DFT results

vdW-DF2 predicts that PbZn₃SSe₃ (P3m1, no. 156) has a directional harmonic mean hole mass ⟨1/m_h*⟩⁻¹ of 0.436 mₑ.

DFT-r2SCAN predicts that Na4Ag2BrCl5 (Cmmm) has a directional harmonic mean hole mass ⟨1/m_h*⟩⁻¹ of 0.657 mₑ, a largest normal-mode wavenumber at the simulation cell's Brillouin-zone center of 189.0 cm^-1 and an enthalpy of mixing ΔH_mix from the I4/mmm end members Na₂AgCl₃ and Na₂AgBr₃ of -3.444 meV/atom.

SOGGA predicts that W₄SeS₃Te₄ (Cm, no. 8) has a directional harmonic mean hole mass ⟨1/m_h*⟩⁻¹ of 1.249 mₑ.

r2SCAN+D3(BJ) gives Nb₃VS₁₀ (Pm, no. 6) a directional harmonic mean hole mass ⟨1/m_h*⟩⁻¹ of 0.387 mₑ.